Relaxed structures from a DFT study of interstitial Na at the threading mixed (a+c) dislocation in AlN (P63mc)

They can include metastable forms and reference structures, such as a clean host or a free molecule. Learned potentials proposed many of the starting structures, and made any amorphous part.

The defect in the dipole's cell (Al336N336Na, charge +3, net moment 2 μB), relaxed in r2SCAN:
673
Lattice="18.421 -18.8895 1.8583 18.7425 18.8895 -2.6399 0 0 9.9566" pbc="T T T"
N 14.612 14.52 -2.01
N 22.894 11.663 -1.515
N 16.623 11.854 -1.549
N 19.802 11.746 -1.437
Al 27.512 7.216 -1.292
Al 13.453 9.934 -1.281
N 21.597 14.389 -1.261
Al 25.947 9.841 -1.195
Al 14.946 12.804 -1.206
N 18.504 14.503 -1.243
Al 15.103 7.22 -1.075
Al 26.099 4.542 -0.973
Al 24.451 7.196 -1.03
Al 22.877 9.872 -0.973
Al 16.608 9.982 -1.025
Al 24.466 12.514 -0.966
Al 31.013 2.024 -0.857
Al 18.248 7.246 -0.927
Al 21.368 7.216 -0.911
Al 19.77 9.924 -0.914
N 20.423 17.146 -0.936
N 17.357 17.341 -0.866
Al 27.892 1.909 -0.78
Al 16.831 4.534 -0.842
Al 19.955 4.538 -0.791
Al 23.045 4.522 -0.831
Al 21.404 12.578 -0.808
Al 18.259 12.654 -0.825
Al 24.826 1.835 -0.671
Al 34.529 1.138 -0.616
Al 18.666 1.84 -0.606
Al 21.749 1.832 -0.619
Al 29.641 -0.71 -0.487
Al 20.17 15.327 -0.549
Al 26.604 -0.845 -0.426
Al 17.339 15.603 -0.393
Al 18.997 18.123 -0.207
Al 28.438 -3.539 -0.128
Al 9.44 0.463 -0.092
N 7.1 4.407 -0.031
N 32.005 4.782 -0.042
Al 6.557 0.789 0.058
Al 3.507 0.889 0.089
Al 13.172 -3.669 0.249
N 8.824 7.065 0.241
Al 30.22 -6.21 0.252
N 10.368 9.843 0.321
Al 5.442 3.547 0.393
N 10.38 4.258 0.435
N 29.069 4.627 0.545
Al 8.631 3.448 0.583
N 11.963 7.106 0.571
N 27.475 7.235 0.592
N 13.505 9.975 0.64
N 8.737 -4.681 0.73
Al 7.188 6.2 0.671
N 25.917 9.882 0.69
Al 11.767 -6.37 0.778
N 15.12 7.212 0.838
N 15.14 12.867 0.801
N 7.186 -7.286 0.868
N 13.671 4.411 0.908
N 26.093 4.543 0.911
N 24.44 7.207 0.859
N 22.863 9.893 0.92
N 16.645 9.978 0.878
N 24.428 12.561 0.92
Al 30.677 3.903 0.997
Al 10.364 6.119 0.981
N 18.265 7.237 0.976
N 21.375 7.214 0.985
N 19.779 9.931 0.986
Al 10.262 -9.025 1.074
Al 10.295 -3.883 1.077
N 27.908 1.931 1.11
N 31.136 2.064 1.113
N 16.85 4.513 1.066
N 19.975 4.525 1.11
N 23.059 4.514 1.063
Al 29.047 6.399 1.059
Al 11.927 8.966 1.081
Al 27.483 9.003 1.138
N 21.385 12.614 1.09
N 18.295 12.68 1.077
N 5.851 -4.578 1.226
N 32.752 -0.922 1.152
N 24.855 1.82 1.227
Al 13.512 11.841 1.165
Al 8.753 -6.43 1.302
N 34.514 1.338 1.286
N 12.481 1.61 1.285
N 15.591 1.775 1.279
N 18.687 1.82 1.295
N 21.776 1.817 1.28
Al 13.557 6.264 1.345
N 20.087 15.36 1.342
N 29.611 -0.575 1.387
Al 25.999 6.335 1.389
Al 15.064 9.047 1.362
Al 24.417 8.984 1.422
N 17.059 15.458 1.394
N 7.794 -1.988 1.526
N 17.41 -0.899 1.546
N 20.493 -0.887 1.503
N 23.573 -0.891 1.48
N 26.647 -0.856 1.47
Al 12.152 3.45 1.489
Al 27.662 3.73 1.484
Al 16.711 6.335 1.545
Al 18.208 9.043 1.532
Al 16.671 11.782 1.479
Na 32.673 -3.127 1.586
N 4.744 -1.829 1.631
N 11.292 -1.338 1.621
N 14.324 -0.986 1.611
Al 19.836 6.332 1.613
Al 22.934 6.313 1.565
Al 21.329 9.002 1.556
Al 19.826 11.703 1.637
Al 22.918 11.654 1.573
N 22.341 -14.375 1.727
N 19.209 -3.587 1.736
N 22.287 -3.6 1.689
N 25.38 -3.591 1.709
Al 15.319 3.598 1.674
Al 18.447 3.634 1.745
Al 21.546 3.626 1.742
Al 24.621 3.63 1.665
N 18.944 18.125 1.679
N 19.249 -14.292 1.792
Al 7.418 -3.772 1.809
N 28.543 -3.531 1.808
Al 34.379 -0.486 1.764
N 9.409 0.495 1.765
Al 29.491 1.29 1.845
Al 21.593 14.365 1.83
Al 15.454 14.519 1.826
N 20.948 -11.662 1.895
N 24.076 -11.741 1.909
N 22.535 -9.011 1.913
N 20.913 -6.294 1.857
N 24.019 -6.322 1.852
N 16.152 -3.611 1.866
N 6.567 0.824 1.946
Al 20.262 0.926 1.949
Al 23.345 0.923 1.92
Al 26.435 0.975 1.867
Al 18.555 14.409 1.875
Al 18.847 -17.926 1.989
N 16.241 -14.168 2.021
N 17.88 -11.585 2.048
N 25.665 -9.054 1.986
N 19.433 -8.958 1.981
N 17.829 -6.278 1.976
N 27.145 -6.301 1.961
Al 4.432 -3.638 2.016
Al 31.272 -0.683 2.038
Al 14.118 0.849 1.976
N 3.524 0.92 1.987
Al 17.184 0.919 1.962
N 13.145 -3.749 2.112
Al 22.061 -1.786 2.147
Al 25.14 -1.77 2.141
Al 28.241 -1.672 2.134
Al 11.171 0.534 2.146
Al 32.969 2.145 2.088
Al 20.422 17.11 2.148
N 16.354 -8.94 2.197
N 14.77 -6.321 2.227
N 30.302 -6.21 2.181
Al 18.988 -1.777 2.187
Al 17.384 17.25 2.218
Al 20.764 -15.269 2.255
Al 23.848 -4.503 2.337
Al 15.926 -1.801 2.272
Al 9.457 -1.448 2.323
Al 6.352 -1.005 2.293
N 5.462 3.577 2.299
Al 17.736 -15.189 2.397
Al 22.481 -12.604 2.433
N 14.815 -11.548 2.392
Al 20.769 -4.487 2.352
Al 26.941 -4.467 2.405
Al 12.891 -1.96 2.385
Al 3.284 -0.896 2.369
Al 19.409 -12.536 2.512
Al 20.98 -9.879 2.523
Al 24.081 -9.937 2.521
N 13.27 -8.951 2.546
Al 19.391 -7.167 2.533
Al 22.469 -7.206 2.462
Al 25.58 -7.229 2.515
Al 17.719 -4.476 2.454
N 8.648 3.445 2.473
Al 8.189 1.613 2.632
N 7.207 6.21 2.576
Al 27.211 -9.99 2.666
Al 17.92 -9.82 2.679
Al 16.344 -7.162 2.736
Al 28.708 -7.224 2.681
N 11.715 -6.324 2.653
Al 14.714 -4.53 2.67
Al 2.06 1.849 2.704
Al 5.124 1.758 2.67
Al 16.396 -12.414 2.778
N 11.743 -11.575 2.828
Al 29.883 -4.523 2.799
N 10.177 -3.633 2.837
N 30.502 4.029 2.786
N 10.412 6.107 2.902
Al 14.856 -14.74 2.985
Al 14.861 -9.787 2.983
N 10.21 -8.986 2.954
Al 7.1 4.376 3.033
N 28.994 6.35 2.952
N 11.957 8.936 2.996
N 27.44 8.976 3.023
Al 13.299 -7.181 3.081
N 13.543 11.793 3.081
Al 13.334 -12.362 3.232
N 8.708 -6.334 3.182
Al 11.729 -4.537 3.163
Al 32.11 4.782 3.155
N 13.586 6.238 3.255
N 25.956 6.302 3.281
Al 8.789 7.053 3.305
N 15.095 9.023 3.274
N 24.391 8.976 3.312
Al 11.792 -9.821 3.387
N 12.138 3.444 3.384
N 27.579 3.664 3.376
N 18.229 9.02 3.436
Al 10.325 9.825 3.397
N 16.733 11.725 3.392
Al 10.274 -7.239 3.537
Al 10.408 4.284 3.513
N 16.714 6.313 3.451
N 19.824 6.31 3.514
N 22.905 6.291 3.461
N 21.322 8.998 3.454
N 19.838 11.717 3.538
N 22.912 11.669 3.464
N 34.385 -0.579 3.619
N 15.299 3.571 3.58
N 18.418 3.606 3.649
N 21.509 3.595 3.643
N 24.57 3.59 3.56
Al 11.942 7.105 3.629
N 7.345 -3.688 3.692
N 29.496 1.266 3.733
Al 27.498 7.236 3.692
Al 13.476 9.923 3.687
N 21.605 14.392 3.722
N 32.476 -3.184 3.75
N 31.356 -0.46 3.809
N 20.223 0.892 3.849
N 23.308 0.886 3.821
N 26.409 0.933 3.77
Al 29.072 4.638 3.757
Al 25.953 9.87 3.777
N 15.563 14.405 3.766
N 18.568 14.444 3.752
N 18.862 -17.849 3.897
Al 8.931 -4.601 3.86
N 4.372 -3.59 3.906
N 14.089 0.811 3.871
N 17.148 0.883 3.861
Al 15.107 7.208 3.905
Al 24.449 7.209 3.949
Al 15.157 12.563 3.939
Al 7.236 -7.253 3.959
N 22.023 -1.819 4.048
N 25.117 -1.805 4.042
N 28.238 -1.718 4.027
N 11.152 0.556 4.023
N 32.989 2.086 3.98
Al 13.653 4.456 3.969
Al 26.078 4.56 4.008
Al 16.657 9.913 3.952
Al 22.883 9.877 4.005
Al 24.479 12.529 4.013
N 20.427 17.129 4.047
N 18.943 -1.813 4.085
Al 16.832 4.529 4.137
Al 23.042 4.525 4.147
Al 18.261 7.224 4.053
Al 21.372 7.212 4.067
Al 19.786 9.906 4.065
N 17.379 17.221 4.096
N 20.77 -15.235 4.155
N 20.727 -4.515 4.248
N 23.814 -4.529 4.237
N 15.876 -1.842 4.17
Al 32.827 -1.421 4.214
N 9.389 -1.337 4.212
N 6.294 -0.954 4.193
Al 27.882 1.975 4.239
Al 19.958 4.533 4.188
Al 18.3 12.612 4.152
Al 21.416 12.579 4.168
N 17.706 -15.113 4.288
N 22.482 -12.586 4.333
Al 5.864 -4.605 4.319
N 17.666 -4.511 4.346
N 26.913 -4.491 4.303
N 12.863 -2.012 4.263
N 3.228 -0.854 4.264
Al 24.827 1.841 4.306
N 19.386 -12.515 4.405
N 20.96 -9.877 4.42
N 24.079 -9.938 4.424
N 19.351 -7.186 4.427
N 22.447 -7.219 4.362
N 25.578 -7.245 4.421
Al 34.524 1.108 4.413
Al 31.322 1.336 4.355
Al 12.502 1.692 4.351
Al 15.581 1.808 4.352
Al 18.666 1.838 4.371
Al 21.751 1.832 4.358
Al 20.138 15.311 4.436
Al 17.096 15.393 4.399
Al 26.622 -0.829 4.536
Al 29.618 -0.595 4.489
N 8.137 1.677 4.524
N 27.223 -10.01 4.577
N 17.876 -9.833 4.568
N 28.716 -7.269 4.584
N 16.288 -7.186 4.622
N 14.646 -4.574 4.553
N 29.931 -4.539 4.596
Al 7.736 -2.032 4.619
Al 11.252 -1.223 4.641
Al 17.396 -0.871 4.626
Al 20.47 -0.868 4.582
Al 23.545 -0.873 4.559
N 5.082 1.802 4.567
N 2.013 1.881 4.601
Al 17.412 -16.897 4.661
N 14.717 -14.961 4.739
N 16.329 -12.452 4.664
Al 4.72 -1.857 4.712
Al 14.314 -0.933 4.691
Al 22.367 -14.397 4.805
Al 19.194 -3.57 4.818
Al 22.256 -3.586 4.767
Al 25.327 -3.581 4.784
Al 18.957 18.055 4.773
Al 19.3 -14.311 4.88
N 14.807 -9.809 4.866
Al 20.902 -6.284 4.937
Al 23.993 -6.313 4.925
Al 28.423 -3.529 4.905
Al 9.443 0.486 4.854
N 7.093 4.408 4.945
Al 20.965 -11.668 4.979
Al 24.07 -11.749 4.98
Al 22.528 -9.007 4.99
N 13.224 -7.21 4.962
Al 27.115 -6.301 5.015
N 11.611 -4.591 5.026
Al 16.157 -3.583 4.952
Al 6.56 0.79 5.035
N 31.958 4.687 5
N 13.285 -12.408 5.107
Al 25.64 -9.057 5.053
Al 19.443 -8.954 5.068
Al 17.836 -6.263 5.063
Al 3.516 0.89 5.071
Al 33.469 3.699 5.124
Al 16.325 -14.213 5.217
Al 17.911 -11.598 5.153
Al 30.232 -6.284 5.248
Al 13.19 -3.67 5.228
N 8.816 7.051 5.219
N 11.739 -9.856 5.268
Al 16.382 -8.93 5.292
Al 14.792 -6.299 5.325
N 10.344 9.806 5.309
N 10.204 -7.26 5.412
Al 5.439 3.548 5.371
N 10.377 4.245 5.411
Al 14.871 -11.545 5.496
N 11.955 7.078 5.545
Al 13.31 -8.95 5.642
Al 32.417 -3.463 5.602
Al 8.621 3.446 5.553
N 29.124 4.532 5.617
Al 7.18 6.195 5.649
N 27.49 7.197 5.572
N 13.488 9.895 5.601
Al 11.756 -6.333 5.746
N 25.917 9.858 5.664
N 7.207 -7.246 5.839
N 8.847 -4.55 5.767
N 15.12 7.188 5.819
N 24.449 7.191 5.839
N 15.112 12.538 5.804
Al 11.8 -11.583 5.942
N 13.669 4.396 5.888
N 26.113 4.51 5.895
N 16.662 9.918 5.868
N 22.865 9.887 5.899
N 24.424 12.556 5.903
Al 10.417 -3.55 6.04
N 16.85 4.502 6.046
N 23.065 4.507 6.043
Al 10.356 6.105 5.958
Al 29.067 6.351 6.049
N 18.273 7.219 5.96
N 21.379 7.209 5.966
N 19.78 9.922 5.968
Al 10.257 -8.999 6.056
N 32.805 -1.56 6.068
N 27.962 1.833 6.137
N 31.174 1.807 6.124
Al 30.683 3.647 6.08
N 19.979 4.518 6.09
Al 11.909 8.927 6.057
Al 27.485 8.973 6.114
N 18.266 12.644 6.062
N 21.376 12.608 6.067
N 5.869 -4.566 6.199
N 24.864 1.808 6.206
Al 13.426 11.719 6.151
Al 8.777 -6.364 6.262
N 34.496 1.1 6.291
N 12.486 1.592 6.266
N 15.587 1.762 6.257
N 18.686 1.815 6.273
N 21.778 1.813 6.259
Al 13.552 6.25 6.326
Al 15.057 9.019 6.342
Al 15.363 14.34 6.286
N 20.049 15.347 6.334
N 16.949 15.391 6.285
N 26.645 -0.881 6.438
N 29.701 -0.81 6.371
Al 26.009 6.309 6.371
Al 24.416 8.97 6.4
N 7.774 -1.938 6.505
N 11.152 -1.583 6.524
N 17.395 -0.903 6.526
N 20.487 -0.889 6.482
N 23.569 -0.896 6.459
Al 12.146 3.445 6.466
Al 27.666 3.648 6.485
Al 16.712 6.324 6.524
Al 22.937 6.306 6.544
Al 18.216 9.021 6.519
Al 21.33 8.999 6.536
Al 16.671 11.702 6.506
N 17.371 -16.902 6.552
N 4.74 -1.825 6.612
N 14.278 -1.002 6.6
Al 24.625 3.618 6.647
Al 19.841 6.324 6.595
Al 22.909 11.65 6.55
Al 19.816 11.702 6.616
N 22.337 -14.374 6.705
N 19.199 -3.59 6.715
N 22.273 -3.603 6.668
N 25.348 -3.607 6.689
Al 34.321 -0.74 6.721
N 9.429 0.532 6.729
Al 15.318 3.589 6.653
Al 18.448 3.629 6.724
Al 21.55 3.621 6.722
N 18.891 18.09 6.668
N 19.237 -14.296 6.771
N 20.905 -6.299 6.836
N 24.007 -6.328 6.83
Al 7.417 -3.721 6.779
N 16.139 -3.618 6.844
N 28.402 -3.555 6.789
Al 26.436 0.941 6.85
Al 29.572 1.029 6.819
Al 18.466 14.42 6.794
Al 21.564 14.363 6.801
N 20.937 -11.666 6.876
N 24.07 -11.744 6.887
N 22.527 -9.016 6.891
N 27.125 -6.324 6.931
N 6.572 0.831 6.929
Al 17.183 0.916 6.943
Al 20.262 0.924 6.928
Al 23.346 0.918 6.899
Al 18.874 -17.917 6.989
N 17.848 -11.614 7.039
N 25.655 -9.066 6.962
N 19.422 -8.969 6.963
N 17.823 -6.284 6.956
Al 4.431 -3.637 6.995
Al 31.228 -1.685 7.03
Al 14.12 0.84 6.966
N 3.525 0.916 6.969
Al 32.908 1.86 7.021
N 16.188 -14.233 7.074
N 30.241 -6.372 7.148
N 13.123 -3.782 7.107
Al 22.055 -1.789 7.126
Al 25.131 -1.785 7.119
Al 28.199 -1.73 7.137
Al 11.174 0.572 7.127
N 33.428 3.669 7.052
Al 20.394 17.106 7.115
Al 20.761 -15.267 7.236
N 16.345 -8.955 7.178
N 14.768 -6.335 7.208
N 31.514 -3.634 7.181
Al 18.981 -1.78 7.166
Al 17.308 17.164 7.164
Al 20.758 -4.491 7.331
Al 23.827 -4.511 7.317
Al 15.911 -1.809 7.251
Al 9.358 -1.294 7.283
Al 6.323 -0.991 7.285
Al 3.269 -0.902 7.348
N 5.46 3.58 7.277
Al 17.727 -15.204 7.398
Al 22.475 -12.606 7.412
N 14.794 -11.582 7.373
Al 22.46 -7.211 7.441
Al 29.913 -4.555 7.415
Al 17.711 -4.481 7.434
Al 26.896 -4.497 7.393
Al 12.851 -1.996 7.37
N 8.643 3.452 7.449
Al 19.395 -12.544 7.495
Al 20.973 -9.884 7.503
Al 24.073 -9.943 7.499
N 13.274 -8.982 7.523
Al 19.384 -7.176 7.513
Al 25.566 -7.242 7.487
Al 27.194 -10.008 7.648
N 11.717 -6.402 7.625
Al 8.185 1.633 7.618
Al 5.12 1.763 7.648
N 7.205 6.214 7.556
Al 17.906 -9.843 7.66
Al 28.673 -7.261 7.671
Al 16.342 -7.176 7.716
Al 14.711 -4.546 7.658
Al 2.049 1.833 7.681
Al 16.347 -12.488 7.77
N 11.753 -11.614 7.816
N 10.102 -3.843 7.811
N 10.213 -9.02 7.936
N 10.409 6.106 7.88
N 29.009 6.328 7.923
Al 14.856 -9.826 7.964
N 30.584 3.633 7.999
Al 7.097 4.382 8.013
N 11.944 8.927 7.974
N 27.441 8.958 7.999
Al 13.309 -7.221 8.057
N 8.687 -6.391 8.14
Al 11.736 -4.658 8.124
Al 32.101 4.669 8.059
N 13.431 11.745 8.063
Al 13.331 -12.463 8.218
N 13.582 6.238 8.236
N 25.966 6.284 8.26
Al 8.79 7.058 8.284
N 15.075 9.038 8.254
N 24.383 8.96 8.291
Al 11.799 -9.857 8.365
N 12.132 3.435 8.36
N 27.6 3.613 8.352
N 16.709 6.32 8.429
N 22.902 6.288 8.44
N 21.307 9.005 8.433
N 18.196 9.06 8.423
Al 10.328 9.842 8.37
Al 10.261 -7.276 8.516
N 24.577 3.584 8.54
Al 10.408 4.29 8.494
N 19.815 6.32 8.495
N 7.293 -3.672 8.637
N 34.36 -0.639 8.598
N 15.298 3.57 8.558
N 18.417 3.608 8.627
N 21.509 3.596 8.622
Al 29.123 4.605 8.647
Al 11.937 7.108 8.61
N 26.394 0.902 8.749
N 29.506 1.019 8.704
N 17.148 0.882 8.84
N 20.222 0.892 8.828
N 23.304 0.884 8.799
N 32.693 1.341 8.787
N 18.866 -17.902 8.888
Al 7.219 -7.286 8.941
Al 8.785 -4.693 8.85
N 4.347 -3.591 8.887
N 31.208 -1.569 8.881
N 14.091 0.808 8.855
Al 13.651 4.455 8.948
N 22.019 -1.822 9.026
N 25.104 -1.817 9.022
N 28.187 -1.758 9.042
N 11.159 0.527 8.979
N 20.764 -15.246 9.135
Al 31.524 -3.476 9.075
N 15.875 -1.847 9.143
N 18.941 -1.815 9.063
N 20.725 -4.518 9.228
N 23.814 -4.534 9.22
N 12.848 -2.02 9.238
N 9.414 -1.386 9.173
N 6.296 -0.957 9.182
N 3.213 -0.858 9.244
N 17.705 -15.183 9.272
N 22.477 -12.589 9.311
N 22.442 -7.223 9.341
Al 5.838 -4.603 9.3
N 17.662 -4.514 9.324
N 26.919 -4.514 9.304
Al 32.661 -0.566 9.327
Al 12.499 1.683 9.341
Al 15.582 1.81 9.335
N 19.378 -12.535 9.385
N 20.955 -9.883 9.399
N 24.075 -9.94 9.403
N 25.567 -7.252 9.398
N 19.347 -7.192 9.406
N 29.988 -4.467 9.375
N 17.87 -9.85 9.548
N 14.637 -4.576 9.536
Al 23.539 -0.876 9.538
N 8.146 1.662 9.499
N 5.079 1.801 9.545
Al 17.376 -16.985 9.609
N 16.311 -12.5 9.645
N 27.22 -10.004 9.561
N 16.286 -7.194 9.602
N 28.705 -7.23 9.588
Al 7.734 -2.057 9.603
Al 17.395 -0.872 9.603
Al 20.468 -0.869 9.56
N 1.998 1.874 9.578
Al 22.255 -3.588 9.746
Al 4.709 -1.859 9.691
Al 11.272 -1.219 9.701
Al 14.316 -0.938 9.667
Al 22.361 -14.4 9.782
N 14.806 -9.837 9.848
Al 19.192 -3.571 9.796
Al 25.33 -3.585 9.764
Al 19.283 -14.335 9.857
N 13.233 -7.227 9.941
Al 20.899 -6.287 9.915
Al 23.987 -6.317 9.904
Al 16.152 -3.585 9.933
Al 24.066 -11.75 9.96
Al 20.957 -11.676 9.956
Al 25.635 -9.059 10.034
Al 19.437 -8.963 10.044
Al 22.523 -9.011 9.968
Al 17.833 -6.267 10.041
Al 27.091 -6.309 10.005
N 11.612 -4.626 9.983
Al 16.251 -14.302 10.089
N 13.29 -12.486 10.091
Al 17.893 -11.625 10.117
N 11.752 -9.881 10.246
Al 16.378 -8.942 10.268
Al 14.793 -6.302 10.304
N 10.208 -7.285 10.394
Al 14.86 -11.583 10.464
Al 13.316 -8.966 10.621
Al 11.811 -11.613 10.908
N 17.35 -16.889 11.501
